Lu3SbO7 in Cmcm was studied in hybrid DFT (HSE06), where its HSE06 Fermi surface complexity factor for electrons equals 1, its minimum eigenvalue of the electron effective mass tensor at the HSE06 level equals 0.44 m_e, its largest principal electron effective mass (HSE06) equals 0.47 m_e, its min[E_CB2(k) − E_CB1(k)] for k near the CBM (HSE06) equals 1.79 eV, its assured electron Fermi-surface complexity factor N_v*K* at the HSE06 level equals 1 and its assured electron DOS mass m_de calculated with the HSE06 hybrid functional equals 0.44 m_e. Ca2BiO2(AsO4) in Cmc2_1 was studied in hybrid DFT (HSE06), where its HSE06 Fermi surface complexity factor for electrons equals 1.9, its minimum eigenvalue of the electron effective mass tensor at the HSE06 level equals 0.50 m_e, its largest principal electron effective mass (HSE06) equals 4.72 m_e, its min[E_CB2(k) − E_CB1(k)] for k near the CBM (HSE06) equals 0.86 eV, its assured electron Fermi-surface complexity factor N_v*K* at the HSE06 level equals 1.9 and its assured electron DOS mass m_de calculated with the HSE06 hybrid functional equals 1.61 m_e. Ti2SnO6 in P-31m was studied in hybrid DFT (HSE06), where its HSE06 Fermi surface complexity factor for electrons equals 2, its minimum eigenvalue of the electron effective mass tensor at the HSE06 level equals 0.75 m_e, its largest principal electron effective mass (HSE06) equals 1.02 m_e, its min[E_CB2(k) − E_CB1(k)] for k near the CBM (HSE06) equals 1.14 eV, its assured electron Fermi-surface complexity factor N_v*K* at the HSE06 level equals 2 and its assured electron DOS mass m_de calculated with the HSE06 hybrid functional equals 1.29 m_e. Within hybrid DFT (HSE06), InAl2N3 in Cmc21 is found to have a HSE06 Fermi surface complexity factor for electrons of 1, a minimum eigenvalue of the electron effective mass tensor at the HSE06 level of 0.28 m_e, a largest principal electron effective mass (HSE06) of 0.30 m_e, a min[E_CB2(k) − E_CB1(k)] for k near the CBM (HSE06) of 2.37 eV, an assured electron Fermi-surface complexity factor N_v*K* at the HSE06 level of 1 and an assured electron DOS mass m_de calculated with the HSE06 hybrid functional of 0.28 m_e. Within hybrid DFT (HSE06), wurtzite ZnO is found to have a HSE06 Fermi surface complexity factor for electrons of 1, a minimum eigenvalue of the electron effective mass tensor at the HSE06 level of 0.25 m_e, a largest principal electron effective mass (HSE06) of 0.26 m_e, an assured electron Fermi-surface complexity factor N_v*K* at the HSE06 level of 1, an assured electron DOS mass m_de calculated with the HSE06 hybrid functional of 0.25 m_e and a minimum direct CB1–CB2 splitting near the CBM (HSE06, up to 5 eV) of 4.57 eV. Within hybrid DFT (HSE06), the titanium tin oxide Ti3SnO8 in Immm is found to have a HSE06 Fermi surface complexity factor for electrons of 1.5, a minimum eigenvalue of the electron effective mass tensor at the HSE06 level of 0.65 m_e, a largest principal electron effective mass (HSE06) of 5.59 m_e, a min[E_CB2(k) − E_CB1(k)] for k near the CBM (HSE06) of 0.18 eV, an assured electron Fermi-surface complexity factor N_v*K* at the HSE06 level of 1.5 and an assured electron DOS mass m_de calculated with the HSE06 hybrid functional of 1.25 m_e. Ti2ON2 in P1 was studied in hybrid DFT (HSE06), where its HSE06 Fermi surface complexity factor for electrons equals 1, its minimum eigenvalue of the electron effective mass tensor at the HSE06 level equals 0.78 m_e, its largest principal electron effective mass (HSE06) equals 0.86 m_e, its min[E_CB2(k) − E_CB1(k)] for k near the CBM (HSE06) equals 0.72 eV, its assured electron Fermi-surface complexity factor N_v*K* at the HSE06 level equals 1 and its assured electron DOS mass m_de calculated with the HSE06 hybrid functional equals 0.80 m_e. Within hybrid DFT (HSE06), langasite-type La3Ga5SnO14 is found to have a HSE06 Fermi surface complexity factor for electrons of 1, a minimum eigenvalue of the electron effective mass tensor at the HSE06 level of 0.40 m_e, a largest principal electron effective mass (HSE06) of 0.43 m_e, a min[E_CB2(k) − E_CB1(k)] for k near the CBM (HSE06) of 1.52 eV, an assured electron Fermi-surface complexity factor N_v*K* at the HSE06 level of 1 and an assured electron DOS mass m_de calculated with the HSE06 hybrid functional of 0.41 m_e. cristobalite-type BPO4 in I-4 was studied in hybrid DFT (HSE06), where its HSE06 Fermi surface complexity factor for electrons equals 1, its minimum eigenvalue of the electron effective mass tensor at the HSE06 level equals 0.56 m_e, its largest principal electron effective mass (HSE06) equals 0.57 m_e, its min[E_CB2(k) − E_CB1(k)] for k near the CBM (HSE06) equals 1.07 eV, its assured electron Fermi-surface complexity factor N_v*K* at the HSE06 level equals 1 and its assured electron DOS mass m_de calculated with the HSE06 hybrid functional equals 0.56 m_e. Within hybrid DFT (HSE06), spinel ZnIn2O4 in Fd-3m is found to have a HSE06 Fermi surface complexity factor for electrons of 1, a minimum eigenvalue of the electron effective mass tensor at the HSE06 level of 0.24 m_e, a largest principal electron effective mass (HSE06) of 0.24 m_e, an assured electron Fermi-surface complexity factor N_v*K* at the HSE06 level of 1, an assured electron DOS mass m_de calculated with the HSE06 hybrid functional of 0.24 m_e and a minimum direct CB1–CB2 splitting near the CBM (HSE06, up to 5 eV) of 3.63 eV. MgGa2GeN4 in Pmn2_1 was studied in hybrid DFT (HSE06), where its HSE06 Fermi surface complexity factor for electrons equals 1, its minimum eigenvalue of the electron effective mass tensor at the HSE06 level equals 0.23 m_e, its largest principal electron effective mass (HSE06) equals 0.24 m_e, its min[E_CB2(k) − E_CB1(k)] for k near the CBM (HSE06) equals 2.31 eV, its assured electron Fermi-surface complexity factor N_v*K* at the HSE06 level equals 1 and its assured electron DOS mass m_de calculated with the HSE06 hybrid functional equals 0.23 m_e. Within hybrid DFT (HSE06), monticellite (CaMgSiO4) in Pnma is found to have a HSE06 Fermi surface complexity factor for electrons of 1, a minimum eigenvalue of the electron effective mass tensor at the HSE06 level of 0.47 m_e, a largest principal electron effective mass (HSE06) of 0.47 m_e, a min[E_CB2(k) − E_CB1(k)] for k near the CBM (HSE06) of 1.28 eV, an assured electron Fermi-surface complexity factor N_v*K* at the HSE06 level of 1 and an assured electron DOS mass m_de calculated with the HSE06 hybrid functional of 0.46 m_e. Within hybrid DFT (HSE06), zircon-type YVO4 is found to have a HSE06 Fermi surface complexity factor for electrons of 1, a minimum eigenvalue of the electron effective mass tensor at the HSE06 level of 0.94 m_e, a largest principal electron effective mass (HSE06) of 1.31 m_e, a min[E_CB2(k) − E_CB1(k)] for k near the CBM (HSE06) of 0.73 eV, an assured electron Fermi-surface complexity factor N_v*K* at the HSE06 level of 1 and an assured electron DOS mass m_de calculated with the HSE06 hybrid functional of 1.14 m_e. Sr2GaSbO6 in I4/m was studied in hybrid DFT (HSE06), where its HSE06 Fermi surface complexity factor for electrons equals 1, its minimum eigenvalue of the electron effective mass tensor at the HSE06 level equals 0.27 m_e, its largest principal electron effective mass (HSE06) equals 0.31 m_e, its assured electron Fermi-surface complexity factor N_v*K* at the HSE06 level equals 1, its assured electron DOS mass m_de calculated with the HSE06 hybrid functional equals 0.29 m_e and its minimum direct CB1–CB2 splitting near the CBM (HSE06, up to 5 eV) equals 3.94 eV. Within hybrid DFT (HSE06), Zn2Ga2O5 in R3m is found to have a HSE06 Fermi surface complexity factor for electrons of 1, a minimum eigenvalue of the electron effective mass tensor at the HSE06 level of 0.26 m_e, a largest principal electron effective mass (HSE06) of 0.28 m_e, a min[E_CB2(k) − E_CB1(k)] for k near the CBM (HSE06) of 1.96 eV, an assured electron Fermi-surface complexity factor N_v*K* at the HSE06 level of 1 and an assured electron DOS mass m_de calculated with the HSE06 hybrid functional of 0.26 m_e. Within hybrid DFT (HSE06), the strontium zirconium oxide Sr3Zr2O7 in I4/mmm is found to have a HSE06 Fermi surface complexity factor for electrons of 2.6, a minimum eigenvalue of the electron effective mass tensor at the HSE06 level of 0.36 m_e, a largest principal electron effective mass (HSE06) of 37.39 m_e, a min[E_CB2(k) − E_CB1(k)] for k near the CBM (HSE06) of 0.17 eV, an assured electron Fermi-surface complexity factor N_v*K* at the HSE06 level of 2.6 and an assured electron DOS mass m_de calculated with the HSE06 hybrid functional of 1.02 m_e. Within hybrid DFT (HSE06), the magnesium cadmium oxide MgCd2O3 in Cmc2_1 is found to have a HSE06 Fermi surface complexity factor for electrons of 1, a minimum eigenvalue of the electron effective mass tensor at the HSE06 level of 0.28 m_e, a largest principal electron effective mass (HSE06) of 0.29 m_e, an assured electron Fermi-surface complexity factor N_v*K* at the HSE06 level of 1, an assured electron DOS mass m_de calculated with the HSE06 hybrid functional of 0.27 m_e and a minimum direct CB1–CB2 splitting near the CBM (HSE06, up to 5 eV) of 4.24 eV. Within hybrid DFT (HSE06), the neodymium gallium oxide Nd3GaO6 in Cmc2_1 (remark: without spin-orbit coupling) is found to have a HSE06 Fermi surface complexity factor for electrons of 1, a minimum eigenvalue of the electron effective mass tensor at the HSE06 level of 0.46 m_e, a largest principal electron effective mass (HSE06) of 0.49 m_e, a min[E_CB2(k) − E_CB1(k)] for k near the CBM (HSE06) of 0.80 eV, an assured electron Fermi-surface complexity factor N_v*K* at the HSE06 level of 1 and an assured electron DOS mass m_de calculated with the HSE06 hybrid functional of 0.47 m_e. Within hybrid DFT (HSE06), scheelite-type CaMoO4 is found to have a HSE06 Fermi surface complexity factor for electrons of 1, a minimum eigenvalue of the electron effective mass tensor at the HSE06 level of 2.12 m_e, a largest principal electron effective mass (HSE06) of 4.71 m_e, a min[E_CB2(k) − E_CB1(k)] for k near the CBM (HSE06) of 0.27 eV, an assured electron Fermi-surface complexity factor N_v*K* at the HSE06 level of 1 and an assured electron DOS mass m_de calculated with the HSE06 hybrid functional of 2.65 m_e. Th2AsON in P3m1 was studied in hybrid DFT (HSE06), where its HSE06 Fermi surface complexity factor for electrons equals 0.9, its minimum eigenvalue of the electron effective mass tensor at the HSE06 level equals 0.75 m_e, its largest principal electron effective mass (HSE06) equals 0.81 m_e, its min[E_CB2(k) − E_CB1(k)] for k near the CBM (HSE06) equals 1.62 eV, its assured electron Fermi-surface complexity factor N_v*K* at the HSE06 level equals 0.9 and its assured electron DOS mass m_de calculated with the HSE06 hybrid functional equals 0.73 m_e. LaScTeO6 in P-31c was studied in hybrid DFT (HSE06), where its HSE06 Fermi surface complexity factor for electrons equals 0.9, its minimum eigenvalue of the electron effective mass tensor at the HSE06 level equals 0.72 m_e, its largest principal electron effective mass (HSE06) equals 1.44 m_e, its min[E_CB2(k) − E_CB1(k)] for k near the CBM (HSE06) equals 0.15 eV, its assured electron Fermi-surface complexity factor N_v*K* at the HSE06 level equals 0.9 and its assured electron DOS mass m_de calculated with the HSE06 hybrid functional equals 0.79 m_e. the barium copper oxide BaCu2O2 in I4_1/amd was studied in hybrid DFT (HSE06), where its HSE06 Fermi surface complexity factor for electrons equals 1.1, its minimum eigenvalue of the electron effective mass tensor at the HSE06 level equals 0.30 m_e, its largest principal electron effective mass (HSE06) equals 0.84 m_e, its min[E_CB2(k) − E_CB1(k)] for k near the CBM (HSE06) equals 0.83 eV, its assured electron Fermi-surface complexity factor N_v*K* at the HSE06 level equals 1.1 and its assured electron DOS mass m_de calculated with the HSE06 hybrid functional equals 0.42 m_e. Within hybrid DFT (HSE06), the tantalum vanadium oxide TaVO5 in Pnma is found to have a HSE06 Fermi surface complexity factor for electrons of 1, a minimum eigenvalue of the electron effective mass tensor at the HSE06 level of 0.61 m_e, a largest principal electron effective mass (HSE06) of 0.95 m_e, a min[E_CB2(k) − E_CB1(k)] for k near the CBM (HSE06) of 0.07 eV, an assured electron Fermi-surface complexity factor N_v*K* at the HSE06 level of 1 and an assured electron DOS mass m_de calculated with the HSE06 hybrid functional of 0.72 m_e. Within hybrid DFT (HSE06), the zinc indium gallium oxide Zn2InGaO5 in P6_3/mmc is found to have a HSE06 Fermi surface complexity factor for electrons of 1, a minimum eigenvalue of the electron effective mass tensor at the HSE06 level of 0.26 m_e, a largest principal electron effective mass (HSE06) of 0.26 m_e, a min[E_CB2(k) − E_CB1(k)] for k near the CBM (HSE06) of 0.43 eV, an assured electron Fermi-surface complexity factor N_v*K* at the HSE06 level of 1 and an assured electron DOS mass m_de calculated with the HSE06 hybrid functional of 0.25 m_e.